AlP [P42/mnm], +0.5% biaxial strain in the (100) plane; BEEF-vdW; ΔE vs. the undeformed cell 0.341 meV per atom; mean in-plane stress σ∥ (positive = tensile) 0.590 GPa
Na2PbHgCl6 [R3], -1.5% uniaxial strain along [1-100]; DFT (LDA); ΔE vs. the undeformed cell 0.277 meV per atom; stress along the uniaxial loading direction (positive for tension) -0.237 GPa
GeAs2Te4 [R-3m, No. 166], biaxially strained by +2.4% in the (0001) plane, cell otherwise fixed; rVV10; ΔE vs. the undeformed cell 10.84 meV per atom; mean in-plane stress σ∥ (positive = tensile) 2.340 GPa
ZrSnCl6 [R-3, No. 148], +0.8% strain applied along the [0001] axis; DFT (PBEsol); ΔE vs. the undeformed cell 0.116 meV per atom; stress along the uniaxial loading direction (positive for tension) 0.170 GPa